Computed values

We ran SOGGA11 on Ag2ZnGa in I-4m2 and found that its density of states within about 0.2 eV of the Fermi energy is 0.333 states/eV per atom and its average Fermi velocity is 8.779 10⁵ m/s.
We ran r2SCAN+SOC on Ge5C3 in Cm (+2% biaxial strain in the (001) plane, other dimensions held) and found that its density of states within about 0.2 eV of the Fermi energy is 0.084 states/eV per atom.
When NiGaLa2B2N2 in P-4m2, no. 115 is calculated with MS0, the density of states within about 0.2 eV of the Fermi energy is 0.312 states/eV per atom.
When molybdenum trisulphide (MoS3) in Imma, no. 74 (+2% isotropic strain within the (001) plane) is calculated with WC, the density of states within about 0.2 eV of the Fermi energy is 0.679 states/eV per atom.